{"formula": "rubidium aluminate", "sg": "Pna21", "case": "(001) plane strained biaxially by -3%, remaining dimensions unchanged", "xc": "PBE", "direction-averaged hole mass m_h (harmonic mean) [m_0]": 1.753, "ΔE vs. the undeformed cell [meV/atom]": 17.54, "⟨σ_∥⟩ (tension positive) [GPa]": -5.834}
{"formula": "CaCdBr4", "sg": "P2/m", "case": "[001] axis strained uniaxially by -1.5%", "xc": "PBE+D3(BJ)", "cell length a [Å]": 6.334, "b-axis lattice constant [Å]": 4.115, "length of lattice vector c [Å]": 6.965, "mass density [g/cc]": 4.320, "mean nearest-neighbor separation [Å]": 2.819, "minimum first-shell coordination distance d_min of Ca [Å]": 2.877}
{"formula": "CsScCl4", "sg": "P42/nmc", "case": "ε_biax = +1% in the (001) plane", "xc": "rev-vdW-DF2", "remark": "doubtful", "electron effective mass [m_0]": 3.85}
{"formula": "Ru2PS2Br", "sg": "P21", "case": "ε_biax = +2.25% in the (001) plane", "xc": "PBE", "remark": "doubtful: the average over energy may be far from the value at the Fermi level itself, and can even change the other way", "density of states within about 0.4 eV of the Fermi energy [states/eV per atom]": 0.232}